We ran r2SCAN on a Ga atom (with a share of the trapped electrons; neighbours O at 1.93, 1.95 and 2.14 Å; H at 1.80 Å; nearest metal Ga at 2.47 Å; 1.28 Å from the defect) at an O vacancy holding one H (charge -1; as H on metal; the missing O was bonded to 2 Ga and 1 Zn; nearest metals Ga at 1.3 Å, Ga at 1.7 Å, Zn at 2.1 Å, Ga at 3.0 Å and Ga at 3.5 Å) in amorphous In-Ga-Zn oxide (In:Ga:Zn = 1:4:1) (remark: such values missed their lab check; a learned potential made the glass; metals trap two of the electrons, and in HSE06 such forms are almost never as stable as charge +1) and found that its ⁷¹Ga QCC (C_Q) is 11.0 MHz and its η_Q is 0.57.
When a Ga atom (bonded to 5 O; 3.46 Å from the defect) at interstitial H (charge -1; as H on metal; nearest metals Zn at 1.6 Å, Ga at 1.9 Å, Ga at 2.9 Å, Ga at 2.9 Å and Ga at 3.0 Å) in a-Ga-Zn-O (cation ratio Ga:Zn = 2:1) is calculated with LAK on r2SCAN geometries (remark: such values missed their lab check; a learned potential made the glass; usually not the lowest form at this charge; the sign means little, as η is near 1), the ⁷¹Ga QCC (C_Q) is -9.9 MHz.
We ran LAK on r2SCAN geometries on a Ga atom (neighbours O at 1.86, 1.87 and 1.88 Å; H at 1.62 Å; nearest metal Ga at 3.03 Å; 1.62 Å from the defect) at an O vacancy holding two H (charge +2; as one H on metal and a hydroxyl; the missing O was bonded to 3 Ga; nearest metals Ga at 1.7 Å, Ga at 2.1 Å, Ga at 2.9 Å, Ga at 3.3 Å and Ga at 3.4 Å) in amorphous Ga2O3 (remark: such values missed their lab check; a learned potential made the glass) and found that its ⁷¹Ga QCC (C_Q) is 10.7 MHz and its η_Q is 0.81.
When a Ga atom (bonded to 4 O at 1.78 to 1.88 Å) in a-Ga-Zn-O (cation ratio Ga:Zn = 1:1) (defect-free, melt-quenched sample 4) is calculated with r2SCAN with semicore states (remark: such values missed their lab check; a learned potential made the glass), the ⁷¹Ga QCC (C_Q) is -17.6 MHz.
We ran HSE06 on r2SCAN geometries on a Ga atom (bonded to 4 O; 3.48 Å from the defect) at an O vacancy with one H 3.0 Å away (charge +1; as H on metal; the missing O was bonded to 2 In and 2 Ga; the metals nearest to the vacant site are In at 2.2 Å, Ga at 2.4 Å, Ga at 2.4 Å, In at 2.8 Å and Ga at 3.4 Å) in a-In-Ga-O (cation ratio In:Ga = 1:1) (remark: such values missed their lab check; a learned potential made the glass) and found that its ⁷¹Ga QCC (C_Q) is -15.0 MHz.
We ran r2SCAN with semicore states on a Ga atom (bonded to 5 O at 1.83 to 2.05 Å) in amorphous 1:2:1 indium-gallium-zinc oxide (defect-free, melt-quenched sample 5) (remark: such values missed their lab check; a learned potential made the glass) and found that its ⁷¹Ga QCC (C_Q) is -22.3 MHz.
We ran HSE06 on r2SCAN geometries on a Ga atom (bonded to 4 O; 3.82 Å from the defect) at an O vacancy (charge +2; the missing O was bonded to 1 In, 1 Ga and 2 Zn; nearest metals Zn at 1.9 Å, Ga at 2.2 Å, In at 2.6 Å, Zn at 2.7 Å and Zn at 3.0 Å) in low-density a-InGaZnO4 (ρ = 4.75 g/cm³) (remark: such values missed their lab check; a learned potential made the glass; includes a lasting rearrangement of the glass) and found that its ⁷¹Ga QCC (C_Q) is -13.7 MHz.
When a Ga atom (bonded to 4 O; 3.99 Å from the defect) at an O vacancy (charge +2; the missing O was bonded to 2 In, 1 Ga and 1 Zn; nearest metals Ga at 2.0 Å, In at 2.1 Å, Zn at 2.2 Å, In at 2.2 Å and In at 3.4 Å) in amorphous 3:2:1 indium-gallium-zinc oxide is calculated with LAK on r2SCAN geometries (remark: such values missed their lab check; a learned potential made the glass), the ⁷¹Ga QCC (C_Q) is 9.9 MHz.
We ran r2SCAN on a Ga atom (bonded to 4 O; 3.18 Å from the defect) at an O vacancy (charge 0; the missing O was bonded to 2 Ga and 1 Zn; nearest metals Ga at 0.9 Å, Ga at 2.0 Å, Zn at 2.2 Å, Zn at 2.9 Å and Ga at 3.2 Å) in amorphous 2:3:1 indium-gallium-zinc oxide (remark: such values missed their lab check; a learned potential made the glass; includes a lasting rearrangement of the glass) and found that its ⁷¹Ga QCC (C_Q) is 15.6 MHz and its η_Q is 0.09.
When a Ga atom (bonded to 4 O; 3.69 Å from the defect) at an O vacancy with one H 2.3 Å away (charge -1; as H on metal; the missing O was bonded to 1 In, 1 Ga and 1 Zn; the metals nearest to the vacant site are Ga at 1.6 Å, In at 1.8 Å, Zn at 2.6 Å, Zn at 2.9 Å and Ga at 3.4 Å) in amorphous 2:1:1 indium-gallium-zinc oxide is calculated with r2SCAN (remark: such values missed their lab check; a learned potential made the glass; metals trap two of the electrons, and in HSE06 such forms are almost never as stable as charge +1), the ⁷¹Ga QCC (C_Q) is 23.0 MHz and the η_Q is 0.69.
When a Ga atom (bonded to 4 O; 3.97 Å from the defect) at an O vacancy (charge 0; the missing O was bonded to 2 In and 2 Ga; nearest metals Ga at 1.0 Å, Ga at 2.2 Å, In at 2.2 Å, In at 2.8 Å and Ga at 3.2 Å) in a-In-Ga-O (cation ratio In:Ga = 1:5) is calculated with r2SCAN (remark: such values missed their lab check; a learned potential made the glass), the ⁷¹Ga QCC (C_Q) is 22.8 MHz and the η_Q is 0.35.
We ran r2SCAN on a Ga atom (bonded to 4 O; 3.74 Å from the defect) at interstitial H (charge -1; as H on metal; nearest metals Zn at 1.7 Å, Ga at 1.8 Å, Ga at 2.7 Å, Zn at 2.8 Å and Zn at 3.0 Å) in a-Ga-Zn-O (cation ratio Ga:Zn = 1:2) (remark: such values missed their lab check; a learned potential made the glass; usually not the lowest form at this charge; includes a lasting rearrangement of the glass; the sign means little, as η is near 1) and found that its ⁷¹Ga QCC (C_Q) is 14.3 MHz and its η_Q is 0.90.
When a Ga atom (bonded to 5 O at 1.89 to 2.10 Å) in a-In-Ga-O (cation ratio In:Ga = 2:1) (defect-free, melt-quenched sample 3) is calculated with LAK on r2SCAN geometries (remark: such values missed their lab check; a learned potential made the glass), the ⁷¹Ga QCC (C_Q) is 24.6 MHz.
We ran LAK on r2SCAN geometries on a Ga atom (neighbours O at 1.84, 1.95, 1.99 and 2.02 Å; H at 1.71 Å; nearest metal Ga at 2.97 Å; 1.71 Å from the defect) at an O vacancy holding one H (charge +1; as H on metal; the missing O was bonded to 3 In and 1 Ga; nearest metals Ga at 1.9 Å, In at 2.1 Å, In at 2.3 Å, In at 2.7 Å and In at 3.6 Å) in a-In-Ga-O (cation ratio In:Ga = 1:2) (remark: such values missed their lab check; a learned potential made the glass) and found that its ⁷¹Ga QCC (C_Q) is -7.3 MHz and its η_Q is 0.68.
When a Ga atom (bonded to 4 O; 3.72 Å from the defect) at interstitial H (charge -1; as H on metal; nearest metals Zn at 1.6 Å, Zn at 1.8 Å, Zn at 3.0 Å, Zn at 3.6 Å and Ga at 3.7 Å) in amorphous In-Ga-Zn oxide (In:Ga:Zn = 3:1:2) is calculated with HSE06 on r2SCAN geometries (remark: such values missed their lab check; a learned potential made the glass; usually not the lowest form at this charge; includes a lasting rearrangement of the glass), the ⁷¹Ga QCC (C_Q) is 25.4 MHz.
We ran HSE06 on r2SCAN geometries on a Ga atom (bonded to 3 O; to 4 O without the defect; 1.26 Å from the defect) at an O vacancy with one H 4.0 Å away (charge -1; as H on metal; the missing O was bonded to 2 Ga and 2 Zn; the metals nearest to the vacant site are Ga at 1.3 Å, Zn at 1.8 Å, Zn at 2.0 Å, Zn at 3.1 Å and Ga at 3.6 Å) in amorphous 1:3:6 indium-gallium-zinc oxide (remark: such values missed their lab check; a learned potential made the glass; metals trap two of the electrons, and in HSE06 such forms are almost never as stable as charge +1; includes a lasting rearrangement of the glass) and found that its ⁷¹Ga QCC (C_Q) is -32.3 MHz.